Calculated properties

HSE06 hybrid DFT predicts that Mo4IrRhNi2 (P4/mmm) has a bulk modulus B of 295 GPa.
r2SCAN meta-GGA gives LuGeSi (Cmcm) (fixed YGeSi cell) a bulk modulus B of 62 GPa.
PET-OMAD-S (machine-learned potential) predicts that GeSnSTe (P2_1/m) has a bulk modulus B of 43 GPa.
r2SCAN meta-GGA predicts that BaCaPb (P4/nmm) has a bulk modulus B of 27 GPa.
MACE-MPA-0 (machine-learned potential) predicts that UGeS (P4/nmm) has a bulk modulus B of 86 GPa.
r2SCAN meta-GGA predicts that SbS (P6_3/mmc) has a bulk modulus B of 69 GPa.
PET-OMat-S (machine-learned potential) predicts that MoFe2AuN (P4/mmm) has a bulk modulus B of 178 GPa.
Stillinger-Weber (force field) gives CdHg2ZnS4 (P1) a bulk modulus B of 68 GPa.
r2SCAN meta-GGA gives Ti3VC3 (Cmcm) a bulk modulus B of 216 GPa.
PET-OMat-S (machine-learned potential) gives NiPtF6 (P312) a bulk modulus B of 68 GPa.
MACE-MPA-0 (machine-learned potential) gives CuPt4Ag3 (P3m1) a bulk modulus B of 150 GPa.
SevenNet-l3i5 (machine-learned potential) gives perovskite-type Mn4C (Pm-3m) a bulk modulus B of 88 GPa.
PET-OMat-S (machine-learned potential) gives CoFe4Ni3 (C2) a bulk modulus B of 157 GPa.
PET-OMat-S (machine-learned potential) gives Mg2InBi5 (I4/mmm) (remark: doubtful: it relaxed to a cell whose proportions differ from the given one's by over 8%) a bulk modulus B of 43 GPa.
PET-MAD-S 1.6 (machine-learned potential) predicts that TaTi3C4 (Pm-3m) (fixed Hf3TaC4 cell) has a bulk modulus B of 159 GPa.
PET-OMat-S (machine-learned potential) gives iridium diboride (Pmmn) a bulk modulus B of 265 GPa.